Calculated properties

cubic Ti3CoN in Pm-3m
functional: r²SCAN
energy of formation: -0.88 eV per atom

triclinic MnCu4C2S2 in P-1
functional: r²SCAN+rVV10
density: 5.08 g/cm³
energy above competing phases: 87 meV/atom
cohesive energy: 4.85 eV/atom
states at Fermi level: 0.13 per eV per atom

ScAl3O6 in P-1
functional: r²SCAN
density: 3.90 g/cm³
energy above competing phases: 24 meV/atom
cohesive energy: 6.61 eV/atom

rhombohedral FeIn2Se3S in R3m
functional: r²SCAN+rVV10
computed least direct gap: 0.53 eV

tetragonal LaCdBiO in P4/nmm, (103) surface plane
functional: r²SCAN
remark: may be polar
surface energy: 0.61 J/m²

La5Sb4P in R-3m
functional: r²SCAN+rVV10
volume: 33.3 Å³ per atom

orthorhombic AgCrVO4 in Pma2
functional: r²SCAN+U
density: 5.86 g/cm³
energy above competing phases: 60 meV/atom
states at Fermi level: 0.05 per eV per atom

NbWO4 in P21
functional: HSE06
computed band gap: 0.90 eV